Calculated properties

a free-standing (011) film of 5 cation layers cut from polar orthorhombic (Pmn21) HfO2, indexed on a 3.4 × 5.1 × 3.8 Å cell, with 2 × (O replaced by NH) on each face per 43 Å² cell | LDA on r²SCAN+rVV10 geometries (remark: not checked against measurements; it may have no barrier to the lower form; sensitive to the arrangement of H; only metastable) | vacuum level at the polarization's positive face minus that at its negative face: -1.95 eV
non-crystalline In–Ga–Zn oxide with [In]:[Ga]:[Zn] = 2:3:1, O atom (neighbours Ga at 1.83 Å (which has 4 O), Zn at 1.89 Å (5 O), In at 2.16 Å (5 O); 2.97 Å from the defect) at an O vacancy (charge 0; the missing O was bonded to 2 In and 1 Ga; nearest metals Ga at 1.5 Å, In at 2.4 Å, In at 2.5 Å, Zn at 2.9 Å and Ga at 2.9 Å), 1 eV broadening, energies calibrated against the measured ZnO peak | r²SCAN with a full core hole (remark: not checked against measurements; a learned potential made the glass) | peak cross-section of the O K-edge absorption (1st of 4 peaks): 1.00 Mb | peak cross-section of the O K-edge absorption (2nd of 4 peaks): 1.04 Mb | peak cross-section of the O K-edge absorption (3rd of 4 peaks): 0.74 Mb | peak cross-section of the O K-edge absorption (4th of 4 peaks): 0.57 Mb
uncoated beta-Ga2O3(010), ordered monolayer of the amine C6H7N (R-NH2 → RNH2*, R = phenyl), areal density 4.37 nm⁻², 3-molecule supercell | rev-vdW-DF2 (remark: this kind of calculation missed its lab check; such tilts were far too large) | mean tilt of the tails from the surface normal: 23.7 degrees
amorphous InGaZnO4 with 6.9 OH per nm², band of the antisymmetric C-H stretch of CH3 bonded to Ga (4 modes per cell) at the reacting site before the step O-GaMe2* + H2O → O-GaMe(OH)* + CH4 (earlier: GaMe3 binds at O-H and loses Me as CH4), 1.2 nm² cell | rev-vdW-DF2 (remark: one small patch, and a learned potential made the glass) | mean length of the stretching bonds: 1.101 Å
monoclinic zirconia, Y-on-Zr substitution paired with a Si-on-Zr substitution, charge 0, spin 1/2, about C1 symmetry, nucleus: Zr with 7 O at 2.03 to 2.28 Å, 4.24 Å from the atom with the most spin | r²SCAN on HSE06 geometries (remark: a lower, rearranged state exists; the isotropic part lacks core polarization; in a test radical the isotropic part was over 25% off the all-electron value) | axial ⁹¹Zr hyperfine coupling b (A∥ = a + 2b): -6.32 MHz
rutile germanium dioxide, Zn-on-Ge substitution, spin-polarized, total moment 2 μB at charge state 0 and 1 μB at charge state -1, not the lowest-energy structure but a metastable one at charge state 0 | HISS + one-dimensional multiphonon theory with HSE06 coupling (remark: a lower electronic state was found; a real capture probably passes through an excited state; the carrier changes its orbital on the way; from an extrapolated curve; near or past the s-wave limit, so it only shows fast capture; such values missed their lab check badly, and real capture can be far faster) | direct multiphonon capture cross-section at 300 K (hole capture at charge -1): 8e-13 cm²
Si0.5Ge0.5(100) in which the dimer Si carries OH and the dimer Ge carries H, alternating sides along the row, band of the bend of OH bonded to Si (mixed with the Si-O stretch of OH bonded to Si; motion of the slab's own bonds; one mode per cell) at the reacting site before the step O-H* + Hf(NMe2)4 → O-Hf(NMe2)3* + HNMe2, cell covering 1.2 square nanometres | PBEsol (remark: not checked against measurements; one random arrangement of the alloy; rough, from few k-points) | infrared intensity (per cell, summed over both in-plane directions): 160 km/mol
a-InZnO (In:Zn = 1:1), O atom (bonded to 1 In and 3 Zn at 1.90 to 2.16 Å), defect-free, melt-quenched sample 6 | r²SCAN with semicore states (remark: such values missed their lab check; a learned potential made the glass) | quadrupole coupling C_Q of ¹⁷O: 3.16 MHz
a-GaZnO (Ga:Zn = 1:2), O atom (bonded to 1 Ga and 3 Zn; 3.01 Å from the defect) at an O vacancy with one H 2.4 Å away (charge -1; as H on metal; the missing O was bonded to 1 Ga and 3 Zn; the metals nearest to the vacant site are Zn at 1.6 Å, Ga at 1.8 Å, Zn at 2.0 Å, Zn at 2.5 Å and Zn at 3.5 Å) | HSE06 on r²SCAN geometries (remark: such values missed their lab check; a learned potential made the glass; metals trap two of the electrons, and in HSE06 such forms are almost never as stable as charge +1) | quadrupole coupling C_Q of ¹⁷O: 1.15 MHz
amorphous In-Zn oxide (In:Zn = 1:2), Zn atom (bonded to 4 O; 2.29 Å from the defect) at an O vacancy with two H 4.1 and 4.2 Å away (charge 0; as two H on metals; the missing O was bonded to 4 In; the metals nearest to the vacant site are In at 2.3 Å, In at 2.6 Å, In at 2.6 Å, In at 2.8 Å and Zn at 3.0 Å) | LAK on r²SCAN geometries (remark: such values missed their lab check; a learned potential made the glass; the sign means little, as η is near 1) | quadrupole coupling C_Q of ⁶⁷Zn: -24.4 MHz
zircon-type hafnium silicate, P-on-Si substitution paired with a B-on-Si substitution, ground-state structure at each charge state q | r2SCAN (remark: the pair may not be bound; not checked against measurements) | relaxation volume (charge -2, Fermi level at the valence band top): -0.9 Å³ | relaxation volume (charge -2, Fermi level at the conduction band bottom): -8.8 Å³ | slope of the formation energy with tensile biaxial strain in the (001) plane (charge -2, Fermi level at the valence band top): 54 meV/% | slope of the formation energy with tensile strain under uniaxial stress along [100] (charge -2, Fermi level at the valence band top, minimum over orientations): 22 meV/% | slope of the formation energy with tensile strain under uniaxial stress along [100] (charge -2, Fermi level at the valence band top, maximum over orientations): 29 meV/%
gas-phase abstraction Rh(MeCp)(chd) + O → Rh(cyclo[CH2CHCHCHCHCH])(MeCp) + OH, chd: 1,3-cyclohexadiene | transition-state theory with Eckart tunneling on r²SCAN-D4//ωB97X-D3(BJ) (remark: not checked against measurements; in ωB97M-V at 300 °C it's limited by collisions, so only an upper bound; overstated, as the saddle lies below the reactants; the pair may be trapped as a complex) | log10 of the rate constant in cm³ molecule⁻¹ s⁻¹ (100 °C, high-pressure limit): -9.2 | log10 of the rate constant in cm³ molecule⁻¹ s⁻¹ (200 °C, high-pressure limit): -9.2 | log10 of the rate constant in cm³ molecule⁻¹ s⁻¹ (300 °C, high-pressure limit): -9.2 | log10 of the rate constant in cm³ molecule⁻¹ s⁻¹ (400 °C, high-pressure limit): -9.1
reaction W(C6H6)2* → W(cyclo[CCHCHCHCHCH])(C6H6)* + H* on W(110) | r²SCAN+rVV10//rev-vdW-DF2 (remark: the same calculation in rev-vdW-DF2 missed its lab check) | activation barrier from the adsorbed reactant: 0.58 eV | energy of the transition state relative to the gas-phase reactant: -1.62 eV
Cl-covered Ir(100) at a coverage of 20.4 Cl atoms/nm², starting from the clean surface, simulation cell with a 1.18 nm² cross-section parallel to the surface | r²SCAN+rVV10 (remark: a rebuilt layer, which a real surface needn't reach; r2SCAN+rVV10's magnetism here may be an artefact) | mean Bader charge before the modification (surface Ir bonded to 1 Cl of the added atoms): -0.06 e | mean Bader charge after the modification (surface Ir bonded to 1 Cl of the added atoms): 0.18 e | mean length of the intact back bonds to Ir before the modification (surface Ir bonded to 1 Cl of the added atoms): 2.665 Å | mean length of the intact back bonds to Ir after the modification (surface Ir bonded to 1 Cl of the added atoms): 2.649 Å
the reaction CHCHC* → CHC* + CH* on Si-terminated HfSi(210) (axes b < c < a) | optB88-vdW//rev-vdW-DF2 (remark: not checked against measurements) | reaction energy (each species adsorbed separately): 0.69 eV
Mo(CH2CHCHCH2)3(ads) → Mo(CH2CHCHCH2)2(ads) + CH2CHCHCH2(ads) on O-covered Mo(110), initial O coverage 11.4 atoms nm⁻², 1.75 nm² of surface per periodic cell | RPBE//rev-vdW-DF2 (remark: the layer has a lower arrangement that the search missed; the barrier may be far too high, as the path may not begin at the reactant's lowest pose; the layer rearranges into a higher form than its reference, and a lower one may exist; only an estimate, as no saddle converged) | activation barrier from the adsorbed reactant: 2.02 eV
Pt atom inserted into amorphous Ni50Ta50, relaxed from the largest voids, site-averaged | PBEsol on r²SCAN geometries (remark: the same calculation in r2SCAN missed its lab check; a learned potential made the glass; single hops understate the barrier to diffusion) | barrier of the easiest single hop: 1.76 eV
the reaction Ru(C6H6)(chd)* → Ru(cyclo[CCHCHCHCHCH])(chd)* + H* on Al-terminated RuAl(100) precovered with 22.3 Ru per nm², 1.61 nm² cell, chd: 1,3-cyclohexadiene | harmonic transition-state theory on optB88-vdW//rev-vdW-DF2 (remark: the same calculation in rev-vdW-DF2 missed its lab check on clean surfaces' barriers; the surface itself rearranges; an adsorbate's ring lies on the surface, and has nearly left its metal; it may split as it lands; the barrier may be far too high, as the path may not begin at the reactant's lowest pose; the program warned about an electronic state; the search may have missed a lower arrangement of the layer; a lower path, on which other bonds change too, may exist; the barrier may be too low, as DFT didn't follow the whole path; may be too fast, as any rise to the separated fragments isn't counted) | log10 of the forward rate constant in s⁻¹ (200 °C): -2.9 | log10 of the forward rate constant in s⁻¹ (300 °C): -0.2 | log10 of the forward rate constant in s⁻¹ (400 °C): 1.8
clean GaAs(110) surface, reaction Te(C2H5)2(g) → TeC2H5* + C2H5* (dissociative adsorption; TeC2H5 goes to the Ga atom and C2H5 to the As atom) at two bonded surface atoms (bare Ga and bare As), cell cross-section 1.35 nm² parallel to the surface | HSE06-D3(BJ)//r²SCAN+rVV10 (remark: r2SCAN+rVV10 missed its lab check on barriers) | activation barrier (from the adsorbed state): 1.98 eV | transition-state energy (relative to the separated reactants): 0.33 eV | reverse barrier: 2.25 eV
wz-GaN alloyed with As at an anion fraction of 2.08%, zero stress, Ga48N47As supercell, homogeneous polarization switching via the layered hexagonal phase | PBEsol (remark: the same calculation in r2SCAN+rVV10 missed its lab check; real films switch at far lower fields) | intrinsic coercive field from the path's steepest slope (forward): 37.1 MV/cm | intrinsic coercive field from the path's steepest slope (backward): 37.2 MV/cm
5-atom Sn cluster adsorbed on H-passivated Si(100)-2×1, one H bonded to every dimer atom, not reacted with the substrate | PBEsol (remark: the same calculation in r2SCAN+rVV10 missed its lab check; rests on an intact structure that is metastable against reacting with the surface; the flat form isn't level) | energy of the heaped or upright form less the flat-lying form: -1.18 eV
wurtzite GaN (P63mc), Fe on Ga's site next to interstitial N, net spin 4 μB at charge 0 and 3 μB at charge -1 | HISS | mass-weighted displacement ΔQ between the charge states (0/-1): 1.51 amu^½ Å | largest displacement of an atom between the charge states (0/-1): 0.11 Å
rutile (titanium dioxide), H in an interstitial position paired with an Al-on-Ti substitution, charge +1, spin 1/2, about C1 symmetry, nucleus: Ti with 6 O at 1.83 to 2.16 Å, 2.14 Å from the atom with the most spin | HSE06 | principal ⁴⁷Ti hyperfine value (smallest in size): 2.70 MHz | principal ⁴⁷Ti hyperfine value (middle in size): 3.11 MHz | principal ⁴⁷Ti hyperfine value (largest in size): 3.46 MHz | core-polarization part of the isotropic ⁴⁷Ti hyperfine coupling: -0.81 MHz
bare Co(0001), reaction NMe2* → MeN=CH2* + H* (ligand's decomposition on a metal; following HNMe2 → NMe2* + H), 0.84 nm² cell | r²SCAN+rVV10 | C-H distance at the transition state (a bond that the reaction breaks): 1.49 Å | lower bound on the transition state's imaginary frequency: 938 cm-1
antiparallel bilayer of CdCl2 on HfSe2 with AbC CbA stacking, site letters run upward, cations lowercase and anions uppercase, layers constrained to equal in-plane lattice constants | HSE06-D3(BJ) on r²SCAN+rVV10 geometries (remark: not checked against measurements) | electrostatic potential step (vacuum above minus below): 59.5 mV
YSi (yttrium monosilicide) (Cmcm, No. 63), Cl in an interstitial position | PBEsol (remark: not checked against measurements) | formation energy relative to that of Cl's most stable site (extreme Si-rich limit, where a native defect costs no energy): 0.37 eV
twin boundary on the (32-54) plane of WC-type TaN | r²SCAN + Landauer transport (remark: this method missed its lab check on pure metals' clean boundaries; sensitive to the cell, as the crystal has few channels) | specific resistance of one spin channel alone (spin up): 69.4 fΩ m² | specific resistance of one spin channel alone (spin down): 72.5 fΩ m²
near-interface Ge dangling bond with two Si and one Ge back-bonds at SiO2 on strain-relaxed Si0.25Ge0.75(001), 1.4 Å into the Si0.25Ge0.75 from interface 1, total charge 0, reaction: Ge• + NH3 → Ge-NH2 + H | r2SCAN (remark: one path at one site in one model; the released atom ends up bonded, not free; an end point may not be fully relaxed; the path dips below its start; not checked against measurements) | energy of the initial state relative to the neutral dangling bond alone and NH3 in the gas: 0.15 eV
aqueous conversion of [Ca(C6H4O2)(OH)(H2O)4]⁻ (capped octahedral, singlet, ligand bound by 2 phenolic O) to [Ca(C6H4O2)(OH)(H2O)4]⁻ (octahedral, singlet, ligand bound by 1 phenolic O), ligand, in any protonation state: catecholate | ωB97M-V/SMD//B3LYP-D4 with 12 explicit outer waters and a learned potential's vibrations (remark: not checked against measurements; unsure by about 10 kJ/mol) | standard Gibbs energy change at 25 °C: 22.0 kJ/mol
α-cristobalite SiO2(101) surface with 4.9 single silanol groups per nm², band of the O-H stretch of weakly hydrogen-bonded OH bonded to Si (the higher in wavenumber of 2 such; 2 modes per cell) at the reacting site before the step O-H* + Mo(NtBu)2(NMe2)2 → O-Mo(NtBu)2(NMe2)* + HNMe2, cell covering 1.6 square nanometres | r²SCAN+rVV10 (remark: such values missed their lab check in r2SCAN+rVV10; rough for a hydrogen-bonded group) | anharmonic wavenumber (Morse estimate): 3582 cm-1
TaB2 (tantalum diboride) (P6/mmm, No. 191), F bound to the Ta vacancy, F in 1-fold B coordination, displaced host B, vacancy-formation cost included, F sourced from HF → H2 release, removed Ta to elemental Ta | r²SCAN+rVV10 on rescaled r²SCAN geometries (remark: not checked against measurements; the real crystal is probably full of vacancies, unlike this ideal one) | solution energy (without zero-point energy): 2.52 eV | solution energy (with zero-point energy from r2SCAN): 2.50 eV
non-crystalline In–Ga–Zn oxide with [In]:[Ga]:[Zn] = 1:3:6, O atom (neighbours Zn at 1.93 Å (which has 2 O), Zn at 1.95 Å (4 O), Zn at 1.98 Å (4 O), Zn at 2.04 Å (4 O); 2.88 Å from the defect) at an O vacancy holding one H (charge -1; as H on metal; the missing O was bonded to 1 Ga and 3 Zn; nearest metals Zn at 1.5 Å, Ga at 1.7 Å, Zn at 2.0 Å, Zn at 2.3 Å and Ga at 3.4 Å) | r2SCAN (remark: such values missed their lab check; a learned potential made the glass; metals trap two of the electrons, and in HSE06 such forms are almost never as stable as charge +1) | quadrupole coupling C_Q of ¹⁷O: -2.62 MHz | field-gradient asymmetry η: 0.62